Crystal & Space group & Case & Method & Remark & Result \\
\hline
Ni5SnGe & P4/mmm, #123 & arsenic replacing germanium, 1 in 4 & PBEsol & - & substitution energy E_sub -0.25 eV \\
WMoRu6 & P-3m1 & (10-11) surface, 8.3 Å film & r2SCAN & - & surface energy σ 3.04 J/m² \\
Ba2YPdO6 & Fm-3m & La substituting for Y, 1 in 4 & HSE03 & - & electronic DOS in a window of about ±0.4 eV centered on the Fermi energy 0.786 states/eV per atom \\
Mg3IrCu2 & P-3m1, #164 & (10-10) facet, 7.6 Å film & TM & doubtful: it includes the strain energy of another functional's geometry & surface energy σ 1.66 J/m² \\
TiTaMnIr & - & (110)-oriented slab, about 9 Å thick, with Co for the outermost Ir & SCAN+rVV10 & doubtful & electronic DOS in a window of about ±0.2 eV centered on the Fermi energy 0.614 states/eV per atom; spin polarisation of the electronic states near the Fermi level -47.13 %; highest spin magnetic moment among all atomic sites 2.551 μ_B \\
SrCa4Ag2 & P21/m, #11 & - & PBEsol & - & θD from elastic constants 187.7 K \\
ZnTaNbN4 & Imma, #74 & - & r2SCAN & - & volume per atom 11.8 Å³ per atom \\
ScBiFe2O6 & R3, #146 & - & SevenNet-l3i5 (machine-learned potential) & - & single-crystal elastic constant C44 57.06 GPa; polycrystalline Poisson's ratio ν (Hill average) 0.314 \\
FeCo4Al5 & P4/mmm, #123 & neutral vacant cobalt site (site 1 of 2), 40-atom cell, from the pure elements & MACE-MPA-0 (machine-learned potential) & - & E_f 1.30 eV \\
orthorhombic TiPd martensite & - & - & BEEF-vdW & - & electronic DOS in a window of about ±0.4 eV centered on the Fermi energy 1.310 states/eV per atom \\
Nb2WGe2 & P4/mbm, #127 & - & r2SCAN & - & volume per atom 16.2 Å³ per atom \\
AuCu3 & P63/mmc, #194 & nickel replacing copper, 1 in 18 & BEEF-vdW & - & electronic DOS in a window of about ±0.4 eV centered on the Fermi energy 0.340 states/eV per atom \\
MgYCu & P-62m, #189 & lutetium replacing yttrium, 5.56% Lu & r2SCAN+SOC & - & electronic DOS in a window of about ±0.4 eV centered on the Fermi energy 0.797 states/eV per atom \\
YTiNbIr2 & I-4m2, #119 & - & PBEsol & - & E_f -0.67 eV atom⁻¹ \\
PtAuAl2 & P21/c & - & r2SCAN & - & ρ 11.30 g cm⁻³; ⟨dNN⟩ 2.522 Å; conventional unit-cell parameter β 90.17 degrees; Pt–neighbour distance averaged over the 11 closest atoms 2.794 Å \\
ordered W0.75Mo0.25 & I4/mmm, #139 & (100) facet, 8.9 Å film & HSE06 & doubtful: it includes the strain energy of another functional's geometry & surface energy σ 3.69 J/m² \\
In5NAs3Sb & R3m & (11-20) surface, 8.4 Å film & r2SCAN & - & surface energy σ 0.31 J/m² \\
PbSiCSn & C2, #5 & - & HSE06 & - & calculated electronic band gap 0.00 eV \\
Ca2MnBr6 & P-31m & neutral Ca interstitial, 27-atom cell & BEEF-vdW & - & total spin moment per cell 13 μ_B; highest spin magnetic moment among all atomic sites 4.386 μ_B \\
Sc5PtNi4 & P4/mmm, #123 & - & r2SCAN & - & electronic DOS in a window of about ±0.4 eV centered on the Fermi energy 0.627 states/eV per atom \\
Ba4SbBr5 & C2/m, #12 & - & r2SCAN & - & unit-cell edge length a 19.72 Å; b lattice parameter 4.996 Å; unit-cell parameter c 8.571 Å \\
Ir3ZnGa2 & P4/mmm, #123 & nickel replacing zinc, 1 in 4 & PBEsol & - & substitution energy E_sub 0.96 eV \\
Ca2Cu3InGa4 & P-4m2 & Pb substituting for In, 1 in 4 & PBEsol & - & substitution energy E_sub 0.49 eV \\
W2MoS4Te2 & - & neutral vacant sulfur site (site 4 of 4) in a sheet, 27-atom cell, from the pure elements & r2SCAN & - & E_f 3.48 eV \\